DFT results

CaPtAl (Pnma), (100) surface, 14.2 Å film; DFT-PBEsol; work function 4.15 eV